Crystal; Symmetry; System; Method; Result; expt.
Ba2FeNbO6; P4/mmm, #123; -; GGA-PBE; "density of states within about 0.2 eV of the Fermi level 0.256 states/eV per atom; spin polarisation near the Fermi level -44.87 %; largest spin moment on one atom 3.347 μB"; -
Re; P6_3/mmc, #194; ε_[0001] = +3%, uniaxial; GGA-PBE; "density of states within about 0.2 eV of the Fermi level 0.708 states/eV per atom; mean Fermi velocity 5.629 10⁵ m/s; energy relative to the unstrained cell 22.26 meV/atom; uniaxial stress, positive in tension 15.85 GPa"; -
SrRuO3; I4/mcm; -3% biaxial strain in the (001) plane; r²SCAN; "density of states within about 0.2 eV of the Fermi level 0.253 states/eV per atom; spin polarisation near the Fermi level -82.68 %; largest spin moment on one atom 1.435 μB; mean in-plane stress, positive in tension -10.31 GPa"; unstrained SrRuO3 (perovskite, Pnma): ordered moment 1.4 μB (for Ru, neutron diffraction)
BaGa2H2; P-3m1; -; LAK; density of states within about 0.2 eV of the Fermi level 0.038 states/eV per atom; -
ordered Si2.5Ge0.5C2; Cm, #8; -; LDA; density of states within about 0.2 eV of the Fermi level 0.113 states/eV per atom; -
β1-NiZn; P4/mmm, #123; +3% [100] uniaxial strain, lateral dimensions fixed; GGA-PBEsol; "density of states within about 0.2 eV of the Fermi level 0.316 states/eV per atom; energy relative to the unstrained cell 7.154 meV/atom; uniaxial stress, positive in tension 6.764 GPa"; -
TiSi; Cmmm, #65; -; GGA-PBEsol; density of states within about 0.2 eV of the Fermi level 0.541 states/eV per atom; -
TiTaSiGe; Pmmm; +2% uniaxial strain along [100]; LDA; density of states within about 0.2 eV of the Fermi level 0.496 states/eV per atom; -
FeNiP2Br2; Pm; -; LDA; density of states within about 0.2 eV of the Fermi level 0.526 states/eV per atom; -
InGaSbAs; P3m1; -; PBE+D3(BJ); density of states within about 0.2 eV of the Fermi level 0.099 states/eV per atom; -
LaRhGe3; I4mm; -1.2% biaxial strain in the (110) plane; AM05; density of states within about 0.2 eV of the Fermi level 0.346 states/eV per atom; -
Ba2TiTaO6; P4/mmm, #123; -; GGA-PBE; "density of states within about 0.2 eV of the Fermi level 0.226 states/eV per atom; shear modulus (Hill average) 100.9 GPa; Young's modulus (Hill average) 249.6 GPa; elastic constant C11 288.0 GPa; elastic constant C12 79.12 GPa; elastic constant C13 95.35 GPa"; -